Ga8P5N2Sb in R3m
functional: PW91
calculated VBM–CBM gap: 0.00 eV

NbZrV$_2$Si$_4$ in Pmm2, at 4 GPa
functional: MACE-MPA-0 (machine-learned potential)
V/N: 14.7 Å^3/atom

MoCrSb$_4$ in P2, -3% biaxial strain in the (010) plane, other dimensions held
functional: GGA-PBE
net spin moment: 0.00 μB per atom

AgCuIn$_4$ in I422, +3% uniaxial strain along [001], other dimensions held
functional: r²SCAN
mean nearest-neighbour (NN) spacing: 2.871 Å
shortest bond length from Cu to its first coordination sphere: 2.771 Å
maximum first-shell bond length around copper: 2.921 Å

PbLi$_2$Sn in Fm$\bar{3}$m
functional: GGA-PBE
V/N: 21.6 Å^3/atom

Ce$_2$AuO$_4$ in I4/mmm
functional: GGA-PBEsol
electronic density of states near the Fermi level (within about 0.2 eV): 1.399 states/eV per atom
near-E$_F$ spin polarization: 89.80 %
maximum spin magnetic moment on a single atom: 0.773 μ_B

CuZnO$_2$ in R$\bar{3}$m, at 12 GPa
functional: GGA-PBEsol
electronic density of states near the Fermi level (within about 0.2 eV): 0.556 states/eV per atom
average electron speed at the Fermi level: 2.462 10⁵ m/s
near-E$_F$ spin polarization: -72.00 %
maximum spin magnetic moment on a single atom: 0.575 μ_B

HgZn5S6 in P3m1
functional: GGA-PBEsol
electron band mass: 0.15 m₀